Relaxed structures from a DFT study of interstitial O near the interface of amorphous Al2O3 on amorphous SiO2

They can include metastable forms and reference structures, such as a clean host or a free molecule. Learned potentials proposed many of the starting structures, and made any amorphous part.

A periodic cell (Al52O149Si35, charge +1, net moment 1 μB), relaxed in HSE06:
236
Lattice="11 0 0 0 11 0 0 0 24.3453" pbc="T T T"
Al 2.358 8.428 0.024
Al 5.357 1.021 0.103
Al 2.477 2.894 0.121
O 2.873 6.329 0.205
Si 7.106 7.414 0.266
O 4.154 8.736 0.349
O 1.009 1.963 0.374
O 4.047 2.142 0.501
Si 8.888 5.165 0.466
Al 5.994 4.812 0.596
O 2.321 10.313 0.582
Al 0.81 0.23 0.752
Al 10.499 2.825 0.886
O 9.467 1.526 1.246
O 7.64 4.365 1.197
O 6.041 6.545 1.188
Al 9.844 7.753 1.212
O 8.087 8.305 1.251
Al 3.792 10.073 1.556
O 5.143 0.196 1.712
O 9.541 6.045 1.708
O 1.83 8.001 1.663
O 2.6 3.671 1.755
Al 2.364 6.335 1.922
O 5.415 4.078 2.066
Al 4.141 2.935 2.168
O 10.891 3.578 2.443
O 0.604 10.877 2.514
Al 8.493 1.282 2.609
O 10.511 8.521 2.584
Al 7.431 9.091 2.821
Al 1.254 9.2 2.842
O 7.503 10.836 2.808
Al 5.409 6.77 2.913
Al 7.098 4.107 3.023
O 1.198 5.56 3.003
O 5.852 8.427 3.017
O 7.059 2.268 3.114
Al 10.275 5.148 3.082
O 3.056 9.88 3.136
Al 5.905 0.857 3.244
Al 1.511 3.712 3.181
O 3.662 6.465 3.169
O 4.357 1.955 3.613
O 8.711 4.393 3.767
Al 0.277 0.869 3.921
O 6.277 5.568 3.925
O 9.586 1.414 4.017
O 1.534 2.067 4.01
O 8.422 8.38 4.08
Al 10.216 7.971 4.296
O 2.803 4.066 4.38
O 10.197 6.239 4.471
O 0.987 8.535 4.471
Al 3.844 10.278 4.643
O 5.53 10.787 4.632
Al 2.968 5.762 4.729
Al 3.109 2.347 4.981
O 0.245 10.864 5.428
Al 9.359 2.416 5.464
Al 9.129 5.138 5.465
O 2.99 0.534 5.566
O 10.653 3.602 5.591
O 3.526 8.8 5.587
Al 6.136 5.88 5.736
Al 7.761 8.145 5.71
O 4.309 5.743 5.835
O 7.907 6.359 5.921
Al 1.853 8.334 5.942
O 1.904 6.583 6.112
O 7.951 9.944 6.12
O 8.299 3.631 6.186
O 6.035 7.686 6.181
O 9.937 8.415 6.158
Al 6.487 10.966 6.157
Al 9.681 10.398 6.386
Al 1.599 0.148 6.544
O 6.559 1.607 6.466
O 9.527 1.185 6.708
O 3.366 2.998 6.686
Al 4.669 8.511 6.875
O 5.963 4.486 6.956
O 10.001 5.577 7.107
Al 6.99 3.082 7.16
Al 4.227 4.54 7.245
O 5.542 9.989 7.21
Al 10.705 3.991 7.303
O 1.671 9.525 7.329
Al 10.065 7.256 7.508
O 1.252 1.409 7.702
O 1.353 4.255 7.78
Al 1.798 5.945 7.823
O 10.078 10.395 8.162
Al 10.536 1.19 8.302
Al 2.393 2.832 8.266
O 3.469 5.856 8.345
O 9.991 2.891 8.528
O 0.571 7.126 8.453
O 3.95 8.768 8.506
O 8.807 8.009 8.574
O 7.627 5.461 8.701
O 7.133 2.979 8.967
O 4.113 3.595 8.963
Al 2.393 9.404 9.006
Al 5.623 9.68 8.952
Al 8.846 9.706 9.188
O 7.272 10.458 9.211
O 8.674 5.077 9.385
Al 7.573 7.125 9.411
O 5.011 0.2 9.654
O 6.125 8.041 9.666
Al 8.818 3.163 9.847
Al 5.674 3.639 9.797
O 1.811 2.727 9.967
O 2.444 10.866 9.975
O 10.902 0.889 10.183
Al 3.6 5.332 10.161
O 1.665 5.478 10.205
Al 6.63 0.772 10.348
Al 0.682 6.941 10.258
O 5.509 5.281 10.396
O 1.866 8.283 10.351
O 8.418 1.443 10.578
O 9.29 9.932 10.836
Al 1.61 1.228 10.862
O 10.062 3.847 11.03
Si 9.641 0.445 11.143
O 5.866 2.424 11.094
O 7.704 6.784 11.105
O 3.939 6.884 11.128
O 10.253 7.256 11.12
Al 4.041 10.849 11.085
Al 1.327 3.946 11.279
Al 5.77 6.978 11.25
Si 2.911 8.029 11.648
O 3.242 4.152 11.655
O 5.924 10.959 11.826
O 3.724 9.346 11.876
O 3.123 1.009 12.046
O 7.77 3.815 11.979
Si 9 7.062 12.099
O 0.916 2.259 12.29
Si 9.321 4.22 12.44
Si 6.474 3.008 12.526
O 9.936 0.702 12.689
O 0.863 4.944 12.664
O 1.954 7.393 12.763
O 5.987 7.76 12.802
O 9.211 5.718 12.963
O 8.566 8.208 13.132
O 5.387 3.999 13.195
Si 3.747 4.074 13.214
Si 6.163 0.268 13.404
O 6.899 1.738 13.431
Si 10.725 1.949 13.385
O 9.756 3.214 13.593
Si 1.644 5.992 13.578
Si 3.306 1.14 13.68
Si 7.074 8.417 13.788
O 3.254 2.725 13.978
O 3.105 5.345 13.988
O 6.943 10.037 14.038
O 4.724 0.5 14.086
O 2.212 0.253 14.442
O 0.702 6.422 14.786
O 0.082 1.543 14.882
O 7.017 7.759 15.253
Si 1.133 0.569 15.612
Si 10.996 6.51 16.22
O 0.436 10.255 16.173
O 9.811 5.423 16.425
O 10.346 7.973 16.459
O 1.864 1.346 16.788
Si 6.869 7.848 16.854
O 1.157 6.263 17.293
O 5.404 7.298 17.253
Si 10.73 9.308 17.276
O 7.117 9.416 17.302
O 7.806 6.721 17.53
O 8.149 1.197 17.564
O 1.71 3.734 17.705
Si 8.841 5.508 17.732
O 8.179 4.013 17.913
O 3.191 8.287 17.929
O 9.484 10.03 17.975
Si 7.988 10.602 18.046
Si 1.881 2.205 18.133
Si 1.876 5.228 18.277
O 3.436 5.667 18.287
Si 4.224 7.094 18.303
O 0.697 8.936 18.5
Si 8.004 2.523 18.555
O 3.308 1.985 18.86
O 9.747 6.034 18.973
Si 2.206 8.963 19.007
O 0.758 1.653 19.187
O 6.521 2.282 19.195
O 2.637 10.482 19.224
O 7.319 10.78 19.524
O 1.122 5.243 19.717
O 9.056 2.439 19.808
Si 3.339 0.749 19.907
O 4.732 7.249 19.851
Si 6.342 0.946 20.114
O 4.848 0.373 20.194
Si 10.668 5.728 20.269
O 2.355 8.101 20.366
Si 0.802 1.35 20.796
O 9.741 4.686 21.071
Si 3.685 7.504 21.065
O 2.385 1.165 21.176
Si 9.597 3.115 21.191
O 10.956 0.084 21.313
O 10.962 6.84 21.366
O 0.092 2.589 21.538
O 6.626 1.346 21.625
O 3.389 6.189 21.935
O 4.308 8.62 22.052
O 9.874 8.952 22.149
O 8.595 2.807 22.415
Si 10.07 10.491 22.548
Si 10.975 7.85 22.605
O 8.641 0.207 22.73
Si 7.708 1.513 22.789
O 1.475 8.354 22.923
O 2.488 4.063 23.244
Si 3.43 5.355 23.311
Si 5.043 9.158 23.346
O 5.111 10.728 23.365
O 6.45 8.373 23.538
O 4.957 4.896 23.617
O 7.981 6.22 23.922
O 10.461 7.305 24.044
O 10.775 10.491 23.986
O 6.876 1.758 24.152
O 9.977 4.176 24.264

A periodic cell (Al52O149Si35), relaxed in HSE06:
236
Lattice="11 0 0 0 11 0 0 0 24.3453" pbc="T T T"
Al 5.373 0.979 0.146
Al 2.38 8.412 0.074
Al 2.499 2.872 0.163
O 2.89 6.283 0.236
Si 7.133 7.363 0.288
O 1.043 1.928 0.428
O 4.183 8.683 0.37
O 4.066 2.114 0.527
Si 8.908 5.11 0.488
Al 6.004 4.76 0.6
O 2.382 10.268 0.658
Al 0.876 0.19 0.813
Al 10.518 2.772 0.93
O 7.652 4.313 1.196
O 6.068 6.482 1.194
O 9.476 1.479 1.273
Al 9.861 7.702 1.26
O 8.111 8.26 1.268
O 9.569 5.988 1.728
O 1.842 7.951 1.7
Al 3.858 9.972 1.652
O 5.154 0.166 1.75
O 2.616 3.635 1.803
Al 2.373 6.281 1.958
O 5.419 4.046 2.073
Al 4.16 2.893 2.204
O 10.9 3.526 2.484
Al 8.496 1.235 2.634
O 10.532 8.456 2.637
O 0.622 10.82 2.561
Al 7.423 9.042 2.835
Al 5.416 6.727 2.926
O 5.821 8.402 2.897
Al 1.272 9.137 2.909
O 7.52 10.785 2.85
Al 7.108 4.06 3.025
O 1.197 5.512 3.033
O 7.055 2.227 3.066
Al 10.273 5.093 3.131
Al 1.516 3.66 3.229
O 3.671 6.404 3.201
O 3.064 9.776 3.208
Al 5.905 0.824 3.303
O 4.374 1.932 3.657
O 8.704 4.353 3.779
O 6.304 5.523 3.923
Al 0.267 0.819 3.966
O 9.579 1.373 4.046
O 1.536 2.01 4.054
O 8.406 8.266 4.067
Al 10.219 7.904 4.347
O 2.78 4.011 4.446
O 10.192 6.169 4.532
O 0.991 8.481 4.542
O 5.499 10.635 4.569
Al 3.837 10.137 4.742
Al 2.966 5.713 4.78
Al 3.126 2.282 5.025
Al 9.299 2.339 5.511
Al 9.114 5.053 5.525
O 0.213 10.819 5.468
O 2.988 0.457 5.596
O 10.592 3.555 5.608
Al 6.151 5.829 5.731
Al 7.766 8.066 5.709
O 3.543 8.68 5.707
O 4.343 5.641 5.835
O 6.008 7.658 5.921
O 6.632 1.536 5.99
O 7.904 6.288 6.018
Al 1.863 8.261 6.021
Al 6.498 10.856 6.046
O 1.903 6.505 6.139
O 7.96 9.865 6.083
O 8.231 3.563 6.185
O 9.901 8.34 6.185
Al 9.661 10.325 6.449
Al 1.579 0.107 6.571
O 3.454 2.918 6.736
O 9.493 1.122 6.766
Al 6.86 2.893 7.005
Al 4.771 8.339 6.979
O 6.002 4.46 7.06
O 5.549 9.931 7.134
O 9.972 5.501 7.205
Al 10.768 3.953 7.3
Al 4.241 4.542 7.298
O 1.636 9.498 7.361
Al 10.04 7.199 7.555
O 1.22 1.39 7.704
O 1.428 4.223 7.727
Al 1.821 5.923 7.902
O 9.983 10.294 8.224
Al 10.485 1.144 8.336
Al 2.43 2.801 8.273
O 3.519 5.967 8.302
O 0.584 7.133 8.434
O 10.032 2.907 8.526
O 3.955 8.855 8.529
O 6.184 7.407 8.61
O 6.693 2.416 8.687
O 8.773 7.769 8.671
Al 5.559 9.844 8.891
O 4.154 3.754 9.011
Al 2.391 9.432 9.021
O 7.223 10.515 9.122
Al 8.705 9.556 9.237
O 7.797 4.661 9.301
Al 7.632 6.444 9.293
O 4.913 0.358 9.515
Al 5.975 3.847 9.583
Al 8.921 3.364 9.817
O 6.019 8.229 9.821
Al 6.573 1.085 10.008
O 1.825 2.75 9.953
O 2.402 10.907 9.96
Al 3.698 5.337 10.11
O 1.696 5.502 10.085
O 10.872 0.895 10.175
Al 0.704 6.971 10.236
O 5.564 5.42 10.343
O 8.429 1.643 10.445
O 1.883 8.301 10.361
Al 1.574 1.256 10.844
O 9.132 10.043 10.846
O 5.993 2.702 11.003
O 10.049 4.066 11.016
O 7.716 6.814 11.028
Al 4.064 10.959 11.014
Si 9.532 0.556 11.078
O 10.272 7.359 11.063
Al 1.394 4.016 11.243
O 3.939 6.889 11.165
Al 5.789 7.005 11.267
O 3.246 4.209 11.642
Si 2.962 8.089 11.637
O 5.88 0.181 11.655
O 3.793 9.413 11.771
O 3.08 1.054 12.013
Si 9 7.169 12.021
O 0.896 2.333 12.247
O 7.802 4.009 12.202
Si 6.49 3.152 12.497
Si 9.359 4.388 12.478
O 9.813 0.88 12.622
O 0.913 5.109 12.556
O 2.03 7.536 12.828
O 5.992 7.793 12.802
O 9.301 5.899 12.969
O 8.552 8.32 13.045
Si 6.148 0.383 13.242
Si 3.742 4.133 13.2
O 5.368 4.087 13.206
Si 10.701 2.039 13.337
O 6.875 1.839 13.367
Si 1.677 6.099 13.549
Si 3.302 1.195 13.635
O 9.891 3.394 13.61
Si 7.079 8.521 13.727
O 6.919 10.14 13.88
O 4.726 0.553 13.992
O 3.234 2.778 13.95
O 3.098 5.396 13.99
O 2.234 0.308 14.441
O 0.041 1.522 14.81
O 0.708 6.463 14.765
O 7.04 7.902 15.22
Si 1.117 0.608 15.57
Si 0.015 6.551 16.199
O 0.47 10.274 16.157
O 9.843 5.455 16.436
O 10.357 8.008 16.457
O 1.784 1.418 16.766
Si 6.891 7.92 16.82
O 1.181 6.316 17.273
O 5.432 7.364 17.255
Si 10.758 9.343 17.266
O 7.144 9.478 17.297
O 7.828 6.776 17.476
O 8.171 1.256 17.565
O 1.721 3.786 17.715
Si 8.855 5.565 17.727
O 8.187 4.071 17.927
O 3.224 8.344 17.956
O 9.518 10.087 17.959
Si 8.02 10.657 18.035
Si 1.867 2.249 18.12
Si 1.891 5.286 18.265
O 3.454 5.718 18.268
Si 4.253 7.14 18.306
O 0.716 8.96 18.497
Si 8.021 2.576 18.561
O 3.31 1.992 18.806
O 9.739 6.096 18.984
Si 2.217 8.988 19.033
O 0.766 1.713 19.203
O 6.545 2.325 19.215
O 2.621 10.51 19.278
O 7.349 10.819 19.513
O 1.129 5.313 19.703
O 9.077 2.481 19.808
Si 3.35 0.794 19.894
O 4.746 7.252 19.864
Si 6.365 0.972 20.112
O 4.863 0.416 20.162
Si 10.674 5.779 20.271
O 2.371 8.105 20.381
Si 0.827 1.398 20.81
O 9.762 4.718 21.066
Si 3.696 7.494 21.085
O 2.421 1.256 21.167
Si 9.595 3.151 21.202
O 0.029 0.101 21.325
O 10.968 6.871 21.388
O 6.648 1.315 21.633
O 0.078 2.605 21.569
O 3.395 6.174 21.953
O 4.333 8.601 22.071
O 9.918 8.989 22.176
O 8.555 2.861 22.399
Si -0.001 7.869 22.642
Si 10.137 10.527 22.569
O 8.723 0.275 22.74
Si 7.723 1.531 22.798
O 1.511 8.341 22.959
O 2.505 4.032 23.272
Si 3.444 5.329 23.331
Si 5.072 9.115 23.376
O 5.164 10.684 23.396
O 4.975 4.866 23.611
O 6.474 8.315 23.551
O 8.027 6.181 23.939
O 10.854 10.51 23.997
O 10.481 7.322 24.074
O 6.877 1.745 24.154
O 10.001 4.118 24.291

A periodic cell (Al52O149Si35), relaxed in HSE06:
236
Lattice="11 0 0 0 11 0 0 0 24.3453" pbc="T T T"
Al 2.101 8.896 0.025
Al 5.384 1.05 0.077
Al 2.458 2.835 0.113
O 0.923 2 0.297
Si 7.04 7.441 0.313
O 3.938 8.912 0.289
O 3.011 6.072 0.365
O 4.078 2.163 0.477
Si 8.81 5.192 0.473
Al 5.923 4.829 0.624
O 2.175 10.579 0.702
Al 0.482 0.377 0.944
Al 10.491 2.88 0.892
O 7.575 4.39 1.203
O 5.978 6.554 1.213
Al 9.829 7.747 1.216
O 9.693 1.384 1.323
O 8.071 8.308 1.268
O 1.78 8.092 1.585
Al 3.699 10.212 1.577
O 5.138 0.224 1.684
O 9.494 6.045 1.709
O 2.524 3.49 1.792
Al 2.34 6.425 1.917
O 5.353 4.1 2.098
Al 4.117 2.912 2.17
O 10.827 3.566 2.472
Al 8.545 1.244 2.633
O 10.503 8.472 2.611
O 0.509 10.87 2.674
O 7.531 10.816 2.79
O 1.151 5.558 2.9
Al 7.432 9.068 2.859
Al 1.218 9.211 2.89
O 7.084 2.266 2.963
Al 7.067 4.119 3.028
Al 5.365 6.774 2.955
O 5.851 8.417 3.021
Al 10.229 5.148 3.089
Al 5.921 0.88 3.199
Al 1.47 3.714 3.197
O 3.605 6.531 3.226
O 3.023 9.895 3.159
O 4.364 1.968 3.631
O 8.661 4.404 3.785
O 6.25 5.572 3.952
Al 0.228 0.883 4.083
O 9.523 1.384 4.104
O 1.494 2.077 4.08
O 8.423 8.323 4.098
Al 10.216 7.924 4.333
O 2.75 4.087 4.405
O 10.216 6.187 4.51
O 0.98 8.513 4.51
O 5.528 10.761 4.515
Al 3.846 10.273 4.663
Al 2.991 5.768 4.778
Al 3.09 2.355 5.005
Al 9.146 5.072 5.521
O 0.23 10.826 5.541
O 2.98 0.527 5.579
Al 9.159 2.316 5.592
O 10.548 3.497 5.607
O 3.554 8.779 5.599
O 4.349 5.694 5.846
Al 6.159 5.886 5.785
Al 7.822 8.09 5.761
O 6.95 1.637 5.894
O 7.92 6.31 5.961
Al 1.885 8.317 5.97
Al 6.58 10.974 5.959
O 1.927 6.568 6.123
O 7.959 9.89 6.111
O 6.071 7.713 6.203
O 9.898 8.341 6.197
O 8.28 3.672 6.311
Al 9.668 10.323 6.516
Al 1.616 0.134 6.607
O 3.449 2.967 6.714
O 9.519 1.115 6.83
Al 4.739 8.586 6.885
Al 6.886 2.969 7.026
O 5.448 10.208 7.002
O 5.993 4.506 7.076
O 10.047 5.517 7.16
Al 10.764 3.925 7.288
Al 4.231 4.574 7.307
O 1.736 9.499 7.366
Al 10.087 7.197 7.567
O 1.426 4.234 7.735
O 1.245 1.387 7.755
Al 1.825 5.937 7.861
Al 2.443 2.825 8.309
O 3.504 5.963 8.335
O 9.925 10.228 8.275
Al 10.489 1.112 8.386
O 0.618 7.126 8.465
O 4.116 8.924 8.536
O 10.084 2.902 8.573
O 6.632 2.457 8.662
O 8.81 7.668 8.676
Al 5.624 10.104 8.746
O 7.268 10.855 8.934
O 4.119 3.737 9.012
Al 2.491 9.427 9.031
Al 8.483 9.537 9.222
O 7.866 4.63 9.368
O 6.25 7.365 9.436
O 6.663 8.742 9.414
O 4.91 0.477 9.54
Al 7.827 6.389 9.464
Al 5.949 3.81 9.608
Al 9.014 3.371 9.888
Al 6.608 1.171 10.024
O 1.815 2.734 9.989
O 2.443 10.889 9.972
O 10.875 0.818 10.202
Al 3.681 5.306 10.152
O 1.717 5.486 10.181
Al 0.766 6.977 10.267
O 1.984 8.279 10.335
O 5.548 5.286 10.439
O 8.469 1.696 10.484
O 8.964 10.048 10.826
Al 1.591 1.22 10.862
O 6.055 2.697 11.035
Al 4.118 10.96 11.034
Si 9.502 0.514 11.077
O 10.132 4.067 11.097
O 4.032 6.896 11.133
O 7.854 6.715 11.188
O 10.372 7.349 11.17
Al 1.391 3.983 11.297
Al 5.88 6.87 11.262
O 5.932 0.176 11.646
Si 3.043 8.071 11.632
O 3.268 4.176 11.679
O 3.834 9.414 11.794
O 3.118 1.043 12.027
Si 9.123 7.131 12.155
O 0.902 2.245 12.279
O 7.866 4.023 12.273
Si 6.556 3.147 12.532
O 9.801 0.797 12.627
Si 9.434 4.357 12.572
O 0.967 5.007 12.679
O 6.061 7.801 12.721
O 2.088 7.468 12.779
O 9.431 5.86 13.103
O 8.63 8.288 13.148
Si 6.199 0.369 13.235
Si 3.787 4.107 13.228
O 5.415 4.058 13.236
O 6.938 1.818 13.377
Si 10.702 1.935 13.356
Si 3.347 1.179 13.647
Si 1.749 6.065 13.577
O 9.916 3.298 13.663
Si 7.108 8.502 13.714
O 6.961 10.12 13.87
O 4.78 0.546 13.987
O 3.271 2.757 13.982
O 3.182 5.39 14.02
O 2.298 0.28 14.465
O 0.036 1.382 14.816
O 0.801 6.504 14.785
O 6.965 7.862 15.192
Si 1.158 0.532 15.578
Si 0.06 6.514 16.196
O 0.573 10.169 16.161
O 9.892 5.403 16.39
O 10.371 7.951 16.48
O 1.763 1.377 16.781
Si 6.895 7.872 16.797
O 1.21 6.258 17.282
O 5.456 7.326 17.299
Si 10.796 9.29 17.266
O 7.186 9.426 17.265
O 7.852 6.715 17.4
O 8.181 1.215 17.52
Si 8.883 5.514 17.666
O 1.728 3.728 17.765
O 8.21 4.023 17.871
O 9.56 10.076 17.916
O 3.237 8.296 17.978
Si 8.052 10.616 17.992
Si 1.875 2.183 18.144
Si 1.916 5.236 18.283
O 3.48 5.665 18.283
Si 4.269 7.094 18.337
Si 8.047 2.534 18.517
O 0.722 8.914 18.524
O 3.33 1.921 18.798
O 9.755 6.051 18.931
Si 2.224 8.932 19.055
O 0.799 1.619 19.242
O 6.584 2.283 19.201
O 2.639 10.445 19.338
O 7.388 10.773 19.475
O 1.148 5.293 19.715
O 9.122 2.446 19.75
Si 3.384 0.742 19.905
O 4.747 7.201 19.898
O 4.904 0.369 20.138
Si 6.405 0.92 20.081
Si 10.677 5.756 20.23
O 2.355 8.025 20.384
Si 0.88 1.357 20.859
O 9.774 4.692 21.024
Si 9.62 3.124 21.146
Si 3.692 7.471 21.11
O 2.482 1.237 21.188
O 10.923 6.871 21.338
O 0.136 0.066 21.475
O 0.093 2.581 21.548
O 6.705 1.229 21.608
O 3.395 6.199 22.033
O 4.306 8.66 22.014
O 9.852 8.978 22.156
O 8.56 2.855 22.329
Si 10.936 7.847 22.599
Si 10.152 10.477 22.633
O 8.797 0.311 22.805
Si 7.756 1.53 22.766
O 1.431 8.392 22.905
O 2.53 3.985 23.213
Si 4.946 9.22 23.349
O 5.078 10.789 23.317
Si 3.472 5.278 23.364
O 5.027 4.818 23.548
O 6.331 8.426 23.645
O 7.923 6.266 23.936
O 10.43 7.288 24.032
O 6.934 1.743 24.135
O 10.791 10.324 24.113
O 9.864 4.163 24.265

A periodic cell (Al52O149Si35, charge -1, net moment 1 μB), relaxed in HSE06:
236
Lattice="11 0 0 0 11 0 0 0 24.3453" pbc="T T T"
Al 5.48 0.921 0.195
Al 2.582 2.756 0.199
Al 2.246 8.746 0.154
Si 7.135 7.356 0.319
O 1.032 1.958 0.369
O 3.236 5.978 0.44
O 4.077 8.914 0.375
Si 8.882 5.13 0.489
O 4.157 2.013 0.582
Al 6 4.834 0.733
Al 10.657 2.92 0.949
O 1.778 10.211 0.921
Al 0.398 0.337 0.955
O 8.196 8.333 1.145
O 7.673 4.32 1.241
Al 9.933 7.723 1.169
O 9.748 1.504 1.39
O 6.199 6.51 1.352
O 9.585 6.032 1.702
O 1.953 7.883 1.664
O 5.388 0.121 1.797
O 2.65 3.442 1.866
Al 2.681 6.366 2.035
Al 4.552 9.58 2.016
O 5.442 3.984 2.131
Al 4.217 2.797 2.255
O 0.057 3.73 2.481
O 10.624 8.528 2.494
O 5.911 8.588 2.647
Al 8.618 1.3 2.685
Al 7.621 9.131 2.684
Al 1.398 9.338 2.665
O 0.501 10.967 2.752
O 7.702 10.83 2.897
O 7.142 2.234 3.106
Al 7.079 4.061 3.094
Al 10.172 5.11 3.116
O 3.241 9.778 3.166
Al 1.677 3.754 3.314
O 1.635 5.589 3.26
O 3.901 6.636 3.324
Al 6.006 0.84 3.394
Al 5.628 6.944 3.454
O 4.453 1.857 3.72
O 8.715 4.362 3.78
O 8.508 8.227 3.885
Al 0.299 0.938 4.139
O 9.613 1.478 4.124
O 6.328 5.403 4.08
O 1.555 2.152 4.228
Al 10.372 7.945 4.224
O 1.075 8.62 4.399
O 3.079 4.027 4.47
O 10.275 6.188 4.468
O 5.532 10.545 4.54
Al 2.982 5.791 4.703
Al 3.844 10.13 4.786
Al 3.198 2.303 5.082
O 6.027 7.673 5.17
Al 9.136 5.038 5.515
Al 7.797 8.049 5.482
O 3.022 0.457 5.65
Al 9.223 2.327 5.6
O 0.236 10.873 5.577
O 10.503 3.556 5.674
O 3.55 8.65 5.704
Al 6.21 5.831 5.94
Al 1.839 8.302 5.926
O 6.61 1.384 5.97
O 4.293 5.96 5.968
O 7.987 6.353 5.955
O 8.011 9.794 5.964
Al 6.504 10.69 6.038
O 1.807 6.547 6.066
O 9.995 8.343 6.107
O 8.114 3.553 6.164
Al 9.689 10.267 6.439
Al 1.615 0.118 6.649
O 9.407 1.071 6.802
O 3.359 2.951 6.786
Al 4.848 7.924 6.789
Al 6.742 2.794 6.939
O 5.814 4.276 6.883
O 5.631 9.579 7.034
O 9.916 5.488 7.193
Al 4.132 4.625 7.297
Al 10.679 3.944 7.36
O 1.67 9.476 7.355
Al 9.851 7.2 7.511
O 6.063 6.804 7.616
O 1.165 1.399 7.75
O 1.326 4.245 7.76
Al 1.653 5.971 7.762
O 9.947 10.234 8.221
Al 10.414 1.111 8.34
Al 2.346 2.839 8.296
O 3.297 5.971 8.324
O 0.426 7.125 8.409
O 9.922 2.878 8.532
O 3.971 8.706 8.549
O 6.54 2.363 8.629
O 8.514 7.787 8.555
Al 5.5 9.729 8.781
O 4.061 3.802 9.015
Al 2.384 9.343 9.005
O 7.138 10.486 9.022
Al 7.094 6.479 9.086
O 7.614 4.639 9.231
Al 8.614 9.517 9.177
O 4.824 0.249 9.417
Al 5.877 3.841 9.525
Al 8.775 3.383 9.781
Al 6.46 1.032 9.915
O 5.839 8.264 9.867
O 2.323 10.845 9.921
O 1.743 2.734 9.97
Al 3.551 5.361 10.079
O 10.773 0.864 10.17
O 1.556 5.489 10.188
O 5.496 5.544 10.15
Al 0.575 6.953 10.186
O 1.802 8.249 10.334
O 8.305 1.627 10.392
Al 1.486 1.212 10.812
O 8.987 10.036 10.8
O 7.538 6.893 10.897
Al 3.977 10.892 10.946
Si 9.402 0.543 11.04
O 5.861 2.705 10.95
O 9.949 4.04 10.974
O 10.134 7.379 10.981
O 3.845 6.854 11.2
Al 1.297 3.994 11.261
Al 5.675 7.052 11.275
O 5.769 0.162 11.588
O 3.171 4.205 11.626
Si 2.842 8.05 11.637
O 3.658 9.384 11.787
O 3.004 1.022 11.948
Si 8.838 7.171 11.896
O 7.703 3.969 12.127
O 0.796 2.275 12.242
Si 6.386 3.126 12.438
Si 9.254 4.368 12.424
O 9.668 0.869 12.588
O 0.808 4.999 12.646
O 9.15 5.896 12.849
O 1.895 7.479 12.804
O 5.883 7.723 12.867
O 8.432 8.296 12.979
Si 6.038 0.353 13.179
Si 3.669 4.118 13.175
O 5.296 4.082 13.173
O 6.76 1.811 13.309
Si 10.576 2.01 13.308
Si 3.205 1.167 13.569
O 9.766 3.372 13.571
Si 1.591 6.047 13.556
Si 6.995 8.496 13.723
O 6.814 10.119 13.827
O 4.62 0.511 13.94
O 3.165 2.748 13.903
O 3.032 5.375 13.985
O 2.117 0.294 14.37
O 10.907 1.473 14.783
O 0.668 6.462 14.79
O 7.016 7.941 15.247
Si 1.029 0.598 15.526
Si 0.018 6.544 16.236
O 0.434 10.272 16.188
O 9.851 5.444 16.462
O 10.358 7.996 16.512
O 1.733 1.439 16.678
Si 6.892 7.935 16.85
O 1.202 6.294 17.29
O 5.452 7.354 17.317
Si 10.758 9.335 17.315
O 7.149 9.488 17.349
O 7.849 6.792 17.481
O 8.203 1.254 17.574
O 1.766 3.759 17.696
Si 8.86 5.572 17.744
O 8.183 4.083 17.921
O 3.24 8.303 18.003
O 9.523 10.072 18.029
Si 1.869 2.209 18.064
Si 8.032 10.669 18.082
Si 1.907 5.25 18.274
O 3.47 5.685 18.301
Si 4.273 7.106 18.366
O 0.732 8.935 18.529
Si 8.023 2.587 18.55
O 3.314 1.89 18.715
O 9.746 6.096 19.003
O 6.526 2.347 19.149
Si 2.226 8.922 19.088
O 0.776 1.667 19.15
O 2.636 10.434 19.36
O 7.359 10.878 19.554
O 1.115 5.234 19.692
O 9.063 2.506 19.808
Si 3.357 0.761 19.876
O 4.757 7.197 19.926
Si 6.351 1.039 20.111
O 4.876 0.421 20.152
Si 10.686 5.753 20.283
O 2.377 7.999 20.408
Si 0.844 1.42 20.774
O 2.436 1.279 21.125
O 9.727 4.736 21.089
Si 9.624 3.156 21.198
Si 3.71 7.442 21.16
O 0.012 0.165 21.323
O 0.067 6.84 21.373
O 0.15 2.688 21.47
O 6.582 1.529 21.605
O 3.478 6.151 22.084
O 4.309 8.64 22.066
O 10.008 8.973 22.07
O 8.561 0.146 22.444
O 8.682 2.756 22.435
Si 10.05 10.522 22.483
Si 0.081 7.876 22.598
Si 7.72 1.489 22.737
O 1.571 8.389 22.968
O 2.714 3.901 23.288
O 5.264 10.715 23.337
Si 3.642 5.208 23.412
Si 5.037 9.162 23.372
O 5.21 4.801 23.579
O 6.367 8.272 23.621
O 8.039 6.206 23.928
O 10.534 7.304 23.997
O 10.553 10.613 23.982
O 7.021 1.621 24.176
O 9.992 4.157 24.292
